We ran SevenNet-0 (machine-learned potential) on Pt₂Nb (Cmcm) (remark: without LO-TO splitting) and found that its highest phonon wavenumber at q = 0 (without LO–TO splitting) is 149 cm-1.
We ran MACE-MPA-0 (machine-learned potential) on LiCaP (P6₃/mmc) and found that its bulk modulus is 46 GPa.